DFT results

formula	symmetry	case	functional	remark	fault energy per unit area [mJ/m²]
ZnO	P6_3mc, No. 186	I2 stacking fault on (0001), electron concentration 2×10²⁰ cm⁻³	LDA on r2SCAN geometries	not checked against measurements	49.0